Computed values

AgBaF5 in P-1, bromine at the fluorine position (site 2 of 5), 1 in 20 by r²SCAN+D3(BJ)-ATM => calculated widest gap near the Fermi level 4.692 eV, calculated gap between filled and empty levels 1.170 eV
CdHg2Zn2S5 in R3m, (11-20) surface, 6.0 Å film by PBEsol => calculated band gap 1.59 eV
Pd6SrSb4 in P-6m2, neutral palladium-on-antimony antisite defect (9-fold site), 33-atom cell, from the pure elements by LDA (remark: doubtful: it includes the strain energy of another functional's geometry) => formation energy 2.31 eV
Pt5Mn(100) surface in Cmmm, 7.7 Å film by r2SCAN => work function 5.25 eV